Calculated properties

Calculations on tetragonal Hf2VRu (P4/mmm) with DFT (PBEsol) (remark: not the ground state; without LO-TO splitting) yield a top zone-centre optical mode of 235 1/cm.

With r2SCAN+D3(BJ), we obtain for monoclinic C5H5ClIAs (P2_1/m) (at 2 GPa) (remark: without LO-TO splitting) a top zone-centre optical mode of 3204 1/cm.

With MACE-MPA-0 (machine-learned potential), we obtain for rhombohedral Ag6Cu (R-3) (remark: without LO-TO splitting) a top zone-centre optical mode of 149 1/cm.

With DFT-LDA, we obtain for tetragonal ordered In0.8Ga0.2Sb (I-4) (remark: without LO-TO splitting) a top zone-centre optical mode of 205 1/cm.

With SevenNet-l3i5 (machine-learned potential), we obtain for tetragonal Mg3Ag2P2Te (P4/mmm) (remark: without LO-TO splitting) a top zone-centre optical mode of 265 1/cm.

Calculations on In3GaPSb3 (Pm) with PET-MAD-S 1.6 (machine-learned potential) (remark: without LO-TO splitting) yield a top zone-centre optical mode of 313 1/cm.

Calculations on hexagonal InGeSb (P6_3mc) with MACE-MPA-0 (machine-learned potential) (remark: without LO-TO splitting) yield a top zone-centre optical mode of 152 1/cm.

With DFT-LDA, we obtain for CuPt-ordered GaP0.5As0.5 (remark: without LO-TO splitting) a top zone-centre optical mode of 361 1/cm.